## a shorted capacitor of polar (Pca21) Hf0.5Zr0.5O2 (001) between Ti-ended TiN(111) electrodes, 8 cation planes thick, ordered alloy, rock-salt TiN strained to fit the film, abrupt single-domain model, polarization counted from cubic fluorite, with Ti in place of all the outermost cations at its top interface, polarized away from the top interface, at the interface that the polarization points toward
r2SCAN+rVV10 results
remark: not checked against measurements; the film became distorted at an interface; the film reconstructed here
areal density of contacts between oxygen in the film and titanium in the electrode: 22.7 per nm²
minimum distance between O in the film and Ti in the electrode: 2.09 angstrom
average O(film)–Ti(electrode) contact distance: 2.18 angstrom
areal density of contacts between hafnium in the film and titanium in the electrode: 12.6 per nm²
minimum distance between Hf in the film and Ti in the electrode: 2.87 angstrom
average Hf(film)–Ti(electrode) contact distance: 3.27 angstrom

## fluorite CaF2, F monovacancy, charge +1, atom: F with 4 Ca at 2.30 to 2.50 Å, 2.5 Å from the defect
r2SCAN results
F Bader charge q (ground state): -0.85 e
change in F Bader charge relative to the perfect crystal: 0.00 e

## Ga(acac)3 adsorbed on α-cristobalite SiO2(101) with 4.9 single silanols per nm², 0.61 intact molecules per nm²
r2SCAN+rVV10 results
net Bader charge of the adsorbate: 0.07 e
vacuum level shift upon adsorption: -0.76 eV

## wurtzite AlN with Gd on 33.3% of the cation sites, (0001) film at -1% biaxial strain, one quasi-random Al32Gd16N48 cell, single domain
r2SCAN results
remark: not checked against measurements
piezoelectric modulus e33: 1.52 C/m²
piezoelectric modulus e31: -0.79 C/m²
piezoelectric modulus e15: -0.53 C/m²
e31,f piezoelectric coefficient of a substrate-clamped film: -1.53 C/m²

## gas-phase dissociation RuEt(CO) → Ru(CO) + C2H5
ωB97M-V//ωB97X-D3(BJ) results
remark: not checked against measurements
bond dissociation energy D_0: 2.41 eV

## amorphous MoO3, OH coverage 4.1 nm⁻² (native MoOx model), reaction O-H* + HfCl4 → O-HfCl3* + HCl, slab cell with a surface area of 1.46 nm²
optB88-vdW//r2SCAN+rVV10 results
remark: not checked against measurements; one patch of a glass that a learned potential made
final-state energy with products adsorbed, relative to reactants at infinite separation: -0.80 eV
reaction energy from the separated reactants to the separated products: -0.20 eV
ΔE_des (gaseous product): 0.60 eV

## the reaction cyclo[C(C(C)(CH3))CHCHC(C)CHCH]* → cyclo[C(C(C)(CH3))CHCC(C)CHCH]* + H* on Ru(10-11)
RPBE//rev-vdW-DF2 results
forward activation barrier from the adsorbed reactant: 0.80 eV

## amorphous HfO2 surface bearing 6.7 OH groups per nm², reaction O-H* + Hf(MeCp)2Me(OMe) → O-Hf(MeCp)2Me* + MeOH (Hf(MeCp)2Me(OMe) = methoxo(methyl)bis(methylcyclopentadienyl)hafnium) at a full inhibitor layer of acetic acid (bound by AcOH + OH* → C2H3O2* + H2O; 6.7 per nm²), less one molecule per cell,, slab cell with a surface area of 1.19 nm²
rev-vdW-DF2//r2SCAN+rVV10 results
remark: not checked against measurements; a surface atom is drawn up, over an unknown barrier; an unconfirmed saddle; one patch of a glass that a learned potential made
transition-state energy relative to the separated reactants: 0.85 eV
activation barrier from the adsorbed state: 1.54 eV
shift of the transition-state energy by the inhibitor, inhibited less uninhibited surface, each at its best site: 1.34 eV

## a-InGaZnO4, O atom (bonded to 2 In and 1 Ga; 3.35 Å from the defect) at interstitial H (charge -1; as H on metal; nearest metals Ga at 1.6 Å, Ga at 2.6 Å, In at 2.7 Å, Zn at 2.9 Å and Ga at 3.0 Å)
r2SCAN results
remark: not checked against measurements; a learned potential made the glass; usually not the lowest form at this charge; without the cell's charged background, about 0.2 eV higher per unit of positive charge; with the core hole its sign may differ
O 1s binding energy shift in the initial-state approximation, relative to the O mean in the pristine film: -0.36 eV
ΔEB(O 1s, initial state) with respect to the same site in the defect-free cell: -0.21 eV

## Ga-I, r2SCAN-optimized geometry with lattice parameters a < c < b
r2SCAN + SOC + Boltzmann transport with a constant mean free path results
remark: not checked against measurements
three-axis average of the transverse orbital MR at a field-mean free path product of 100 T nm: 4.8 %
three-axis average of the transverse orbital MR at a field-mean free path product of 1000 T nm: 77 %
orbital Δρ/ρ (B ∥ I, three-axis average, Bℓ = 100 T nm): 1.7 %
orbital Δρ/ρ (B ∥ I, three-axis average, Bℓ = 1000 T nm): 28 %

## the gas-phase dissociative electron attachment e⁻ + N2H2 → N2H + H⁻, parent molecule: diazene
ωB97M-V//ωB97X-D3(BJ) results
remark: not checked against measurements
Eth (thermochemical, 0 K): 1.87 eV

## N on O's site in amorphous In-Zn oxide (In:Zn = 1:2), charge +1, as N bonded to an O, with O bonded to Zn at 1.93 Å, In at 2.24 Å, In at 2.36 Å, and N bonded to Zn at 1.92 Å, Zn at 2.05 Å, In at 2.13 Å
r2SCAN results
remark: a learned potential made the glass
bond length d(O-N): 1.529 angstrom
highest harmonic frequency from a partial Hessian of the defect atoms only: 759 cm⁻¹
net atomic charge of that O from Bader analysis: -0.92 e
net atomic charge of that N from Bader analysis: -0.87 e